DFT results

O-site N near the a-HfO2/a-In2O3 interface, 2.3 Å deep in a-In2O3, measured from interface 1 by hybrid DFT (HSE06) (remark: one site in one model; the glass itself may hold the carrier; includes a wider rearrangement of the stack; an unsure charge correction; its depth differs with its charge; this method missed its lab check) -> defect level (+7/+5) above E_V of a-In2O3 1.10 eV